Simulation summary

DFT (r2SCAN) gives a neutral Ir-on-Zn antisite in Ca2Ir4ZnGa3 in P-4m2 (40-atom cell) a D(E) averaged from about 0.4 eV below to about 0.4 eV above E<sub>F</sub> of 0.445 states/eV per atom.

r²SCAN+SOC gives a substitutional Ga impurity at the Zn site in Y<sub>4</sub>PtZn<sub>2</sub>Al in R-3m, no. 166 (substituted fraction x = 1/8) a D(E) averaged from about 0.4 eV below to about 0.4 eV above E<sub>F</sub> of 0.501 states/eV per atom.